{"compound": "orthorhombic Ba3Cu2Sn7", "space_group": "#65", "method": "DFT (r2SCAN)", "N(EF) [per eV per atom]": 0.40}
{"compound": "orthorhombic CuScTiS4", "space_group": "#74", "method": "DFT (r2SCAN)", "N(EF) [per eV per atom]": 0.030}